Simulation summary

[PBEsol] otherwise hydrogen-saturated 2×1 silicon (001) surface, band of the Ge-H stretch of GeH bonded to Ge and two Si (one mode per cell) at the reacting site after the step GeH4(g) → GeH3* + H* (at the two atoms of one dimer (bare Ge and bare Ge)), 2.4 nm² cell (remark: the product may have lower forms): wave number (harmonic) = 2008 1/cm
[r2SCAN+rVV10] α-cristobalite SiO2(101) with a surface NH2 density of 4.9 nm⁻², loss peak (mostly the antisymmetric N-H stretch of weakly hydrogen-bonded NH2 bonded to Si; the higher in wavenumber of 2 such) in the infrared difference spectrum (after less before, reacting groups only, field normal to the surface, 20 cm-1 line width) of the step N-H* + HfCl4 → N-HfCl3* + HCl, 1.6 nm² cell (remark: such values missed their lab check in r2SCAN+rVV10; one of several forms of this termination; the product may have lower forms): wave number (harmonic) = 3610 1/cm
[PBEsol] clean (0001) surface of the β polymorph of Si3N4, band of the antisymmetric C-H stretch of CH3 bonded to C (6 modes per cell) at the reacting site after the step Hf(NEtMe)4 → Hf(NEtMe)3* + NEtMe*, 1.5 nm² cell (remark: such values missed their lab check in r2SCAN+rVV10; the product may have lower forms): intensity-weighted ⟨ν̃_harm⟩ = 3020 1/cm
[r2SCAN+rVV10] amorphous HfO2 with 6.7 OH per nm², band of the O-H stretch of hydrogen-bonded OH bonded to two Hf (the higher in wavenumber of 2 such; one mode per cell), 1.2 nm² cell (remark: such values missed their lab check in r2SCAN+rVV10; one small patch, and a learned potential made the glass): wave number (harmonic) = 3527 1/cm, harmonic wavenumber with deuterium substituted for hydrogen = 2569 1/cm